Simulation summary

crystal & system & theory & remark & result \\
\hline
SiO2(101) surface in the α-cristobalite phase with a silanol number of 4.9 OH/nm² (single silanols) & etch step (*O)2(*S)SiF + HF(g) + NH3(g) → (*O)2SiF2 + *SH + NH3(g) (HF breaking the Si-S back bond, with NH3 as the proton's relay; S in place of one of the site's O neighbours), 1.63 nm² cell & r2SCAN+rVV10 & this method missed its lab check on barriers; a proton is already shared or passed in the adsorbed state & barrier height ΔE‡ above the adsorbed pre-reaction complex 1.12 eV; overall energy barrier (largest increase from any state to a subsequent one, including desorption) 1.61 eV \\
chlorinated α-Al2O3(0001) with 5.1 terminal Cl/nm² and 5.1 bridging OH/nm² & reaction O-H* + Hf(NEtMe)4 → O-Hf(NEtMe)3* + HNEtMe (first ligand exchange), 1.37 nm² cell & HSE06-D3(BJ)//r2SCAN+rVV10 & r2SCAN+rVV10 missed its lab check on barriers; other bonds change too & activation barrier relative to an intermediate 2.04 eV; transition-state energy relative to the separated reactants 0.54 eV; reverse barrier height with respect to an intermediate 2.95 eV \\
Si0.5Ge0.5(100)-(2×1), with one H on each dimer atom & etch step (*Si)2Si(OH)2 + H2O(g) + H2O(g) → (*Si)Si(OH)3 + *SiH + H2O(g) (H2O breaking the Si-Si back bond, with a second H2O as the proton's relay; once the site has reacted with 1 H2O), at the Si that starts bonded to O at 1.64, O at 1.65, Si at 2.36 and Si at 2.36 Å, whose 2.36 Å bond breaks, 1.22 nm² cell & HSE06-D3(BJ)//r2SCAN+rVV10 & r2SCAN+rVV10 missed its lab check on barriers; one random arrangement of the alloy & barrier height ΔE‡ above the adsorbed pre-reaction complex 1.53 eV; transition-state energy relative to the separated reactants 0.49 eV; transition-state energy relative to the adsorbed products 1.47 eV \\
β-Si3N4(0001) with 6.0 × 10¹⁴ Cl/cm² and 6.0 × 10¹⁴ NH/cm² & etch step (*N)SiCl3 + HF(g) → *NH + SiCl3F(g) (HF breaking the last Si-N back bond; once the site has reacted with 2 HCl), 1.50 nm² cell & HSE06-D3(BJ)//r2SCAN+rVV10 & r2SCAN+rVV10 missed its lab check on barriers; a higher saddle may lie on the way; includes the strain of a crowded layer & barrier height ΔE‡ above the adsorbed pre-reaction complex 0.90 eV; transition-state energy relative to the separated reactants 0.69 eV; transition-state energy relative to the adsorbed products 2.64 eV; overall energy barrier (largest increase from any state to a subsequent one, including desorption) 0.90 eV \\
clean amorphous HfO2 surface & etch step *HfF + HF(g) → *HfF-F + H (on 1 O), where F is shared with Hf (HF splitting its H-F bond; once the site has reacted with 1 HF), 1.19 nm² cell & ωB97M-V//r2SCAN+rVV10 & not checked against measurements; one patch of a glass that a learned potential made & barrier height measured from the adsorbed state 0.43 eV; transition-state energy relative to the separated reactants -0.14 eV; barrier height for the reverse reaction 0.39 eV \\
Si(001) 2x1 (rest of the surface covered with H) & reaction C3H7* → H* + C3H6(g) (β-hydride elimination; the group's β H atom goes to the Si atom that bore the alkyl) at the two atoms of one dimer (Si-C3H7 and Si-H), 2.36 nm² cell & r2SCAN+rVV10 & not checked against measurements & activation energy Ea 3.21 eV; transition-state energy relative to the adsorbed products 1.81 eV \\
Ge(100)-2×1 with both atoms of every dimer capped by a single H & reaction Ge-H* + Si2Cl6 → Ge-Cl* + SiH(SiCl3)Cl2 (ligand's swap with surface hydrogen; SiCl3 = trichlorosilyl), 1.28 nm² cell & HSE06-D3(BJ)//r2SCAN+rVV10 & not checked against measurements & ΔE‡ (from the adsorbed state) 1.34 eV; transition-state energy relative to the separated reactants 0.60 eV; barrier for the back reaction of the adsorbed products 1.20 eV; overall energy barrier including desorption (largest rise from any state to a later one) 1.34 eV \\
otherwise clean (11-20)-oriented InN surface & reaction CH3* → CH2* + H* (decomposition of an adsorbed fragment; the group's H moves to a surface N atom that is three or more bonds from its site, and its C atom bonds to a surface In atom that is two bonds from its site) at two bonded surface atoms (In-CH3 and N-H), 1.40 nm² cell & r2SCAN+rVV10 & this method missed its lab check on barriers & forward activation energy 1.43 eV; reverse activation barrier Ea(rev) 0.66 eV \\